DFT results

DD-r2SCAN gives the C–Y complex (C_O–Y_Hf) in m-HfO2 (lowest-energy structure taken separately for each charge) (remark: not checked against measurements) a relaxation volume in charge state +2 with the Fermi level at the valence band maximum of 2.9 Å^3 and a V_rel (q = +2, E_F = CBM) of 5.4 Å^3.
PBEsol on HSE06 geometries gives the Ta–H complex (Ta_Zr–H_i) in m-ZrO2 (charge +1, spin 1/2, about C1 symmetry, nucleus: Zr with 7 O at 2.05 to 2.26 Å, 3.54 Å from the atom with the most spin) (remark: not checked against measurements; this charge is never the stable one) an e²qQ/h (⁹¹Zr) of -21.5 MHz.
RPBE//rev-vdW-DF2 gives an adlayer of atomic Cl on Rh(100) (1.16 nm² cell) (remark: lies above a mixture of thinner and denser layers in rev-vdW-DF2) an E_f per adsorbate at 11.2 nm⁻² (average, referenced to Cl2(g)) of -0.90 eV.
r²SCAN gives non-polar orthorhombic (Pbcn) HfO2 with Al on 3.12% of the cation sites and P on 3.12% of the cation sites (stress-free, one quasi-random Hf30AlPO64 cell) (remark: not checked against measurements) a smallest pseudocubic lattice constant of 4.872 Å, an intermediate pseudocubic lattice parameter of 5.169 Å and a longest pseudocubic lattice parameter of 5.681 Å.
PBEsol on HSE06 geometries predicts that Cd substituting for Ge in tetragonal GeO2 (charge -1, spin 1/2, about D2h symmetry, nucleus: Cd with 6 O at 2.07 to 2.11 Å, part of the defect and with the most spin) has a Voronoi spin population of the atom of 0.176 electrons.
optB86b-vdW gives a 6-layer stack of BN in Ab Bc Ca Ab Ca Ab stacking (sites lettered from the bottom, anions in capitals) (remark: not checked against measurements; this method probably binds layers somewhat too strongly) an interlayer E_bind (per interface) of 25.66 meV/Å^2.
rev-vdW-DF2 predicts that the band of the rock of CH3 bonded to C (mixed with the rock of CH2 bonded to C and O; the highest in wavenumber of 3 such; one mode per cell) at the reacting site after the step O-H* + SiMe3(OEt) → O-SiMe2(OEt)* + CH4 on a-SiO2 with 4.1 surface OH sites per nm² (supercell cross-section 1.5 nm²) (remark: such values missed their lab check in r2SCAN+rVV10; one small patch, and a learned potential made the glass; the product may have lower forms) has a harmonic normal-mode frequency of 1140 1/cm.
r²SCAN predicts that Hf0.5Zr0.5O2:Sr (Pca2₁, 3.12% cation-site substitution, 1.56% of O sites vacant for charge balance) (Zr16Hf15SrO63 SQS (one configuration), (111) film strained biaxially by +1%, collective polarization reversal with role reversal of polar and spacer layers) (remark: not checked against measurements) has an energy barrier for polarization reversal of 52.2 meV per formula unit, a reaction energy of polarization switching, E_final − E_initial, without dopant rearrangement of 14.6 meV per formula unit and a half of the polarisation reversal 2P_s along the c-axis of 45.3 μC/cm2.